Computed values

| Crystal | Symmetry | System | Method | Remark | Lattice thermal conductivity reduction at 300 K [%] | Increase in inverse thermal conductivity at 300 K [m K/kW] |
|---|---|---|---|---|---|---|
| ZnInGaO₄ (IGZO) | R3m | point defect Fe_In, ordered host, defect charge +1, spin moment 4 μB per defect, carrier scattering of phonons omitted, defect density 1E20/cm³, direction-averaged | PBEsol (partly with r2SCAN force constants) + T-matrix and Boltzmann transport | the same calculation in r2SCAN missed its lab check on dopants that give free carriers; the defect's scattering is probably a little low; leaves out scattering by the defect's spin or reorientation; the change in the bonds probably reaches beyond the atoms calculated; the real, disordered material conducts heat much less well; probably a little high, from the phonon mesh | 24 | 14 |
| wurtzite aluminium nitride | - | point defect Ruᵢ, +2 charge state, 1 × 10²⁰ defects per cm³, excluding scattering by free carriers, isotropic average | HSE06 (partly with r2SCAN force constants) + T-matrix and Boltzmann transport | the same calculation in r2SCAN missed its lab check on dopants that give free carriers; the defect's scattering is probably a little low | 66 | 5.6 |
| cubic diamond (carbon) | - | point defect Ni_C, defects of charge +2 at 1 × 10²⁰ cm⁻³, no scattering by free electrons or holes | PBEsol (partly with r2SCAN force constants) + T-matrix and Boltzmann transport | the same calculation in r2SCAN missed its lab check on dopants that give free carriers; from a small supercell, whose images affect the defect strongly | 74 | 1.2 |
| zinc-blende AlP | F-43m | interstitial Ni, neutral, 1e20 defects/cm³ | HSE06 (partly with r2SCAN force constants) + T-matrix and Boltzmann transport | the same calculation in r2SCAN missed its lab check; rough, as an atom is too loosely held to be harmonic | 39 | 6.1 |